Calculated properties

formula, space group, system, functional, remark, result, experiment
"H-terminated (111) face of diamond, one H on every top C atom", -, "ordered monolayer of the alkene C14H28 (C-H* + R-CH=CH2 → C-CH2CH2R*, R = dodecyl), Γ = 5.21 molecules nm⁻², 2/cell", optB88-vdW on rev-vdW-DF2 geometries, not checked against measurements, SAM formation energy per molecule vs the unfunctionalized surface and gas-phase precursor (negative if exothermic) -1.71 eV, -
alpha-cristobalite SiO2 (101) surface carrying 4.9 × 10¹⁴ single silanols/cm², -, "band of the bend of OH bonded to two Hf (mixed with the Hf-O stretch of OH bonded to two Hf; the lower in wavenumber of 2 such; one mode per cell) at the reacting site after the step Hf-O-H* + HfCl4 → Hf-O-HfCl3* + HCl (earlier: HfCl4 binds at O-H and loses Cl as HCl, then H2O replaces the grafted group's Cl with OH, releasing HCl (three times)), computational cell 1.6 nm² in area", PBEsol, not checked against measurements; the product may have lower forms, surface-normal component of the infrared intensity per cell 75 km/mol, -
migration of beryllium in the plane of the coincidence interface between Rh(111) and the Ti-terminated (111) face of TiN, -, "periodic interface cell with 16:13 surface cells, 13.9° between the lattices, TiN strain -0.4% × -0.4%", RPBE, the same calculation in r2SCAN missed its lab check; an idealized interface, "Arrhenius activation energy for diffusion along [-101], including any point-defect formation term 2.38 eV; Arrhenius activation energy for diffusion along [1-21], including any point-defect formation term 2.38 eV", -
slab of GaN with Si3N4-covered polar faces, -, N atom (bonded to 2 Si at 1.65 to 1.66 Å with an angle of 142°; 3.3 Å from the defect's centre; 2.1 Å into the amorphous Si3N4 from the interface at the N face (000-1) of GaN) at an N vacancy (charge +1; 5.3 Å into the amorphous Si3N4 from the interface at the N face (000-1) of GaN) in a stack, r2SCAN ΔSCF on HSE06 geometries, atoms' shifts narrowly missed their lab check; one small model of the interface; includes a wider rearrangement of the stack; atoms move off their sites; a bond of the stack has broken; includes this model's interface dipole, N 1s BE shift (reference: mean line position inside defect-free GaN) -1.50 eV, -
amorphous In-Zn oxide (In:Zn = 2:1), -, "In atom (bonded to 5 O at 2.09 to 2.24 Å), defect-free, quenched sample 6", LAK on r2SCAN geometries, "such values missed their lab check, which had only other elements; a learned potential made the glass", C_Q (e²qQ/h) of ¹¹⁵In 157 MHz, -
otherwise H-covered Si(110), -, "band of the rock of SiH3 bonded to Si (mixed with the rock of SiH3 bonded to Ge; 2 modes per cell) at the reacting site after the step Si2H6(g) → SiH3* + SiH3* (at two bonded surface atoms (bare Si and bare Ge)), 1.3 nm² cell", rev-vdW-DF2, the product may have lower forms, mean harmonic wavenumber weighted by IR intensity 511 cm-1, -
a-InGaZnO4 (6.9 OH/nm²), -, "band of the Ga-O stretch of O bonded to Ga and Si (one mode per cell) at the reacting site before the step O-H* + O-SiH2(NHtBu)* → (O)2SiH2* + tBuNH2 (earlier: SiH2(NHtBu)2 binds at O-H and loses NHtBu as tBuNH2), computational cell 1.2 nm² in area", PBEsol, "such values missed their lab check in r2SCAN+rVV10; one small patch, and a learned potential made the glass", harmonic frequency 517 cm-1, -
a single C adatom on Au(111), -, -, RPBE, not checked against measurements, energy change on adsorbing an isolated atom on the surface (negative if bound) -4.135 eV, -
an extra Sb atom in amorphous Ta50Si20N30, -, "relaxed from the largest voids, mean over sites", RPBE on r2SCAN geometries, the same calculation in r2SCAN missed its lab check; a learned potential made the glass; other atoms move most in some hops; single hops understate the barrier to diffusion, minimum migration energy for one hop 1.74 eV, -
rutile germanium oxide, "P42/mnm, #136", "C at the O position, 1 × 10²⁰ cm⁻³ defects in the -1 charge state, 1 unpaired electron each, excluding scattering by free carriers", PBEsol (partly with r2SCAN force constants) + T-matrix and Boltzmann transport, the same calculation in r2SCAN missed its lab check on dopants that give free carriers; the defect's scattering is probably a little low; leaves out scattering by the defect's spin or reorientation, mode-averaged phonon-defect scattering rate at 1.5 THz with only the interatomic force constants (IFCs) perturbed 0.13 ns⁻¹; mode-averaged phonon-defect scattering rate at 2 THz with only the interatomic force constants (IFCs) perturbed 0.37 ns⁻¹; mode-averaged phonon-defect scattering rate at 3 THz with only the interatomic force constants (IFCs) perturbed 2.2 ns⁻¹; mode-averaged phonon-defect scattering rate at 4 THz with only the interatomic force constants (IFCs) perturbed 17 ns⁻¹; mode-averaged phonon-defect scattering rate at 6 THz with only the interatomic force constants (IFCs) perturbed 44 ns⁻¹; mode-averaged phonon-defect scattering rate at 8 THz with only the interatomic force constants (IFCs) perturbed 39 ns⁻¹, -
"aqueous H2O2 etch step on an oxidized Zr nitride surface (cluster ZrF3-NHZr(OH)3, Zr-N bond broken, O-O bond kept)", -, "with 3 extra explicit water molecules and 1 M etchant, route where the new group first attaches to the metal", ωB97M-V/C-PCM//B3LYP-D4, "this method missed its lab check; the change with temperature is unreliable; the metal has fewer neighbors than in many solids, so may react far more easily than its film; the metal may hold too few waters; ωB97M-V's barriers on metals are below measured ones; forms with a further bridge, which can be much lower, were left out", log10 of the per-bond transition state theory rate in s⁻¹ at 80 °C in 1 M etchant 1.5, -
diffusion of the F interstitial or interstitialcy along the (11-21) twin boundary in WC-type TaN, -, -, RPBE, not checked against measurements, segregation energy relative to the same defect in bulk TaN (negative = favourable) -1.35 eV, -
wurtzite GaN, P63mc, "S on N's site next to a vacancy of Ga, charge -2, Cs symmetry, local vibrational mode: the highest of 4, mainly a stretch of Ga-S, in a phonon gap", r2SCAN, -, kinetic energy distribution (KED) fraction for the S atom in the defect 0.48; normalised kinetic energy distribution (KED) weight of the N atom contributing more to the mode out of 2 nearby 0.13; mode KE fraction on one Ga (2.24 Å from defect S) 0.09; fractional contribution of a nearby nitrogen atom to the kinetic energy of the mode (lesser of 2 such contributions) 0.05; fraction of the mode's kinetic energy on a nearby Ga atom 0.03; mode KE fraction on one Ga (2.26 Å from defect S) 0.02, -
zinc-blende cadmium(II) telluride, "F-43m, #216", Cl at the Te position, r2SCAN+rVV10 with HSE06 band edges + a hydrogenic model with r2SCAN's band mass, "spin-orbit coupling matters here, and is left out; this method missed its lab check", charge-state transition level (+/0) referenced to the VBM 1.56 eV; charge-state transition level (+/0) under the CBM 0.01 eV, "CdTe (F-43m): defect level below the conduction band = 0.014 eV (for Cl, donor on Te site); CdTe (zinc blende, F-43m): defect level below the conduction band = 0.014 eV (for Cl, donor, Cl on Te site, charge state +)"
hexagonal lanthanum(III) oxide, "P-3m1, #164", Ir at the La position, r2SCAN, -, "shortest Ir–O separation, defect charge +4 1.92 Å; Ir displacement from the ideal lattice site, charge state +4 0.26 Å; shortest Ir–O separation, defect charge +3 1.96 Å; Ir displacement from the ideal lattice site, charge state +3 0.25 Å; shortest Ir–O separation, defect charge +2 2.02 Å; Ir displacement from the ideal lattice site, charge state +2 0.27 Å", -
zirconium incorporated substitutionally at one lattice site 4.0 Å into ferromagnetic cobalt from its (0001) surface, -, -, rev-vdW-DF2, -, height of Zr relative to the top atomic plane of the clean surface -3.91 Å; off-site displacement of Zr 0.06 Å; minimum Zr–Co interatomic distance 2.54 Å; AIM atomic charge q_Zr 1.27 e; Δm_tot of the slab -4.3 Bohr magnetons; largest host-lattice atomic displacement u_max 0.18 Å, -
an extra Co atom in amorphous In2O3, -, "charge -1, Fermi level at mid-gap, mean over cells' lowest sites", HSE06 on r2SCAN geometries, not checked against measurements; a learned potential made the glass; charge or spin leaves the guest in some cells; an electronic state is unsure, solution energy with a gas-phase Co atom as reference -2.40 eV, -
4H-carborundum, -, "Ti at the Si position neighboring interstitial C, 4H polytype, charge 0, on the Si site with 4 C at 1.88 to 1.89 Å and the C site with 4 Si at 1.89 Å, atom: Ti with 6 C at 2.01 to 2.80 Å, part of the defect", r2SCAN ΔSCF, "such values missed their lab check, which had only other elements", "ΔE_B(Ti 2p) relative to Ti_Si (q = 0) -0.93 eV; Ti 2p BE shift due to initial-state effects, relative to the Ti-on-Si defect at q = 0 -0.88 eV; final-state contribution to the Ti 2p core-level shift relative to Ti on the Si site in charge state 0 -0.05 eV", -
[Fe(C3H4N2)3(H2O)3]3+ (solvent: water), -, "octahedral, sextet, ligand bound by 3 ring N, protonated at ring N ×3; ligand, in any protonation state: imidazole", ωB97M-V/SMD//B3LYP-D4 with no outer waters, -, Fe-N(ring) bond order (Wiberg) 0.33; WBI for the Fe–O_water bond 0.20, -
P21/c HfO2 with 6.25% of the cations replaced by Sn, -, "ε_xx = ε_yy = +2% referred to the polar phase's (001) plane, this phase's own lowest-energy orientation, one SQS realization, Hf30Sn2O64", r2SCAN+rVV10, not checked against measurements, total energy relative to the ferroelectric orthorhombic (Pca2_1) film -70.7 meV per formula unit, -
(110) facet of α-PdCl2, -, "reaction Pd* + 2 Cl* + 2 CH3OH(g) → Pd vacancy + Pd(OCH3)2(g) + 2 HCl(g) at a top Pd atom (originally bonded to 4 Cl), periodic surface cell, 1.55 nm² in area", rev-vdW-DF2//r2SCAN+rVV10, r2SCAN+rVV10 missed its lab check on which materials etch, overall energy of reaction per atom etched 5.73 eV, -
β-PbF2(111), -, "reaction Pb* + 2 F* + 2 HCl(g) → Pb vacancy + PbCl2(g) + 2 HF(g) at a top Pb atom (originally bonded to 7 F), 1.35 nm² cell", r2SCAN+rVV10, this method missed its lab check on which materials etch; may include a rearrangement of the surface; the vacancy's form may be peculiar to r2SCAN+rVV10, overall energy of reaction per atom etched 2.02 eV, -
RuTi, "Pm-3m, #221", "Zn at the Ru position, chemical potentials bounded by the elemental phases or spontaneous vacancy formation, competing compounds not considered", optB86b-vdW on r2SCAN geometries, not checked against measurements, dissolution energy of Zn from bulk Zn (Ru-rich) 1.37 eV; dissolution energy of Zn from bulk Zn (Ti-rich) -0.16 eV, -
gas-phase conversion of AlCl3 to Al(SiCl3)Cl2 via silylation by Si2Cl6 with release of SiCl4, -, -, r2SCAN-D4//ωB97X-D3(BJ), not checked against measurements, reaction enthalpy ΔH_r (298 K) 57.7 kJ/mol, -